Simulation summary

When one Si atom on free-standing monolayer h-BN with a four-atom hole (one N and its three neighbours) (where it lands) is calculated with rev-vdW-DF2 on r²SCAN+rVV10 geometries (remark: bonds of the sheet break open), the largest antiparallel atomic moment, magnitude in the PAW sphere is 0.52 μB and the largest local magnetic moment (magnitude, within the PAW sphere) is 0.52 μB.